Q: What does TASK give for interstitial H in the Al₂O₃/Ge(001) interface region (0.2 Å into the Ge from interface 1, the upper (001) face of Ge against Al2O3, bonded to 1 O at charge +1, bonded to 1 Ge at charge -1) (remark: one site in one model; one charge is only metastable; not converged with the cell's size; its depth differs with its charge; the same calculation in HSE06 missed its lab check)?
A: The E(+1/0) − EV, with EV of Ge is 1.38 eV.